Simulation summary

When Al₂As₆Ba₅ (#55) is calculated with r²SCAN+SOC, the spin splitting of the valence band is 0.00 meV, the spin-splitting parameter α of the valence band is 0.00 eV Å, the conduction-band spin splitting is 0.00 meV and the spin-splitting parameter α of the conduction band is 0.00 eV Å.
We ran r²SCAN+SOC on AcF₈NaSr₂ (#47) and found that its spin splitting of the valence band is 0.00 meV, its spin-splitting parameter α of the valence band is 0.00 eV Å, its conduction-band spin splitting is 0.00 meV and its spin-splitting parameter α of the conduction band is 0.00 eV Å.
We ran r²SCAN+SOC on BaCl₆HgMg (#149) and found that its spin splitting of the valence band is 11 meV and its conduction-band spin splitting is 0.00 meV.
We ran r²SCAN+SOC on AgBF₄I (#12) and found that its spin splitting of the valence band is 0.00 meV, its spin-splitting parameter α of the valence band is 0.00 eV Å, its conduction-band spin splitting is 0.00 meV and its spin-splitting parameter α of the conduction band is 0.00 eV Å.
When BeCl₅K₃ (#140) is calculated with r²SCAN+SOC, the spin splitting of the valence band is 0.00 meV, the spin-splitting parameter α of the valence band is 0.00 eV Å, the conduction-band spin splitting is 0.00 meV and the spin-splitting parameter α of the conduction band is 0.00 eV Å.
We ran r²SCAN+SOC on B₃KO₉Sr₄ (#40) and found that its spin splitting of the valence band is 0.00 meV and its conduction-band spin splitting is 0.00 meV.
We ran r²SCAN+SOC on Cl₂Ge₃S₂ (#12) and found that its spin splitting of the valence band is 0.00 meV, its spin-splitting parameter α of the valence band is 0.00 eV Å, its conduction-band spin splitting is 0.00 meV and its spin-splitting parameter α of the conduction band is 0.00 eV Å.
We ran r²SCAN+SOC on sodium octafluoroprotactinate(V) (#221) and found that its spin splitting of the valence band is 0.00 meV, its spin-splitting parameter α of the valence band is 0.00 eV Å, its conduction-band spin splitting is 0.00 meV and its spin-splitting parameter α of the conduction band is 0.00 eV Å.
We ran r²SCAN+SOC on Pb8Zn(BO3)6 (R-3) and found that its spin splitting of the valence band is 0.00 meV, its spin-splitting parameter α of the valence band is 0.00 eV Å, its conduction-band spin splitting is 0.00 meV and its spin-splitting parameter α of the conduction band is 0.00 eV Å.
We ran r²SCAN+SOC on Br₄CdNa₂ (#65) and found that its spin splitting of the valence band is 0.00 meV, its spin-splitting parameter α of the valence band is 0.00 eV Å, its conduction-band spin splitting is 0.00 meV and its spin-splitting parameter α of the conduction band is 0.00 eV Å.
When Ba₂GaHO₁₄P₄ (#2) is calculated with r²SCAN+SOC, the spin splitting of the valence band is 0.00 meV, the spin-splitting parameter α of the valence band is 0.00 eV Å, the conduction-band spin splitting is 0.00 meV and the spin-splitting parameter α of the conduction band is 0.00 eV Å.
When C₁₂H₁₅NO₆ (#4) is calculated with r²SCAN+SOC, the spin splitting of the valence band is 0.00 meV and the conduction-band spin splitting is 0.00 meV.
We ran r²SCAN+SOC on barium oxide (#176) and found that its spin splitting of the valence band is 0.00 meV, its spin-splitting parameter α of the valence band is 0.00 eV Å, its conduction-band spin splitting is 0.00 meV and its spin-splitting parameter α of the conduction band is 0.00 eV Å.
We ran r²SCAN+SOC on CdCl₆Sr₂ (#14) and found that its spin splitting of the valence band is 0.00 meV, its spin-splitting parameter α of the valence band is 0.00 eV Å, its conduction-band spin splitting is 0.00 meV and its spin-splitting parameter α of the conduction band is 0.00 eV Å.
We ran r²SCAN+SOC on Ra2MgTeO6 (Fm-3m) and found that its spin splitting of the valence band is 0.00 meV, its spin-splitting parameter α of the valence band is 0.00 eV Å, its conduction-band spin splitting is 0.00 meV and its spin-splitting parameter α of the conduction band is 0.00 eV Å.
When MgO₆Pd₃ (#65) is calculated with r²SCAN+SOC, the spin splitting of the valence band is 0.00 meV, the spin-splitting parameter α of the valence band is 0.00 eV Å, the conduction-band spin splitting is 0.00 meV and the spin-splitting parameter α of the conduction band is 0.00 eV Å.
When BaIn₂Se₄ (#70) is calculated with r²SCAN+SOC, the spin splitting of the valence band is 0.00 meV, the spin-splitting parameter α of the valence band is 0.00 eV Å, the conduction-band spin splitting is 0.00 meV and the spin-splitting parameter α of the conduction band is 0.00 eV Å.
When Br₇Cd₂Cs₂Tl (#139) is calculated with r²SCAN+SOC, the spin splitting of the valence band is 0.00 meV, the spin-splitting parameter α of the valence band is 0.00 eV Å, the conduction-band spin splitting is 0.00 meV and the spin-splitting parameter α of the conduction band is 0.00 eV Å.
When BrCl₇Fr₂ (#139) is calculated with r²SCAN+SOC, the spin splitting of the valence band is 0.00 meV, the spin-splitting parameter α of the valence band is 0.00 eV Å, the conduction-band spin splitting is 0.00 meV and the spin-splitting parameter α of the conduction band is 0.00 eV Å.
We ran r²SCAN+SOC on LaAlUO6 (P-31c) and found that its spin splitting of the valence band is 0.00 meV, its spin-splitting parameter α of the valence band is 0.00 eV Å, its conduction-band spin splitting is 0.00 meV and its spin-splitting parameter α of the conduction band is 0.00 eV Å.
We ran r²SCAN+SOC on KPaS3 (R-3) and found that its spin splitting of the valence band is 0.00 meV, its spin-splitting parameter α of the valence band is 0.00 eV Å, its conduction-band spin splitting is 0.00 meV and its spin-splitting parameter α of the conduction band is 0.00 eV Å.
When C₄H₁₂CaO₁₀ (#2) is calculated with r²SCAN+SOC, the spin splitting of the valence band is 0.00 meV, the spin-splitting parameter α of the valence band is 0.00 eV Å, the conduction-band spin splitting is 0.00 meV and the spin-splitting parameter α of the conduction band is 0.00 eV Å.
We ran r²SCAN+SOC on C18H13FO2 (P21) and found that its spin splitting of the valence band is 0.00 meV and its conduction-band spin splitting is 0.00 meV.
We ran r²SCAN+SOC on K₂O₈PdSe₂ (#2) and found that its spin splitting of the valence band is 0.00 meV, its spin-splitting parameter α of the valence band is 0.00 eV Å, its conduction-band spin splitting is 0.00 meV and its spin-splitting parameter α of the conduction band is 0.00 eV Å.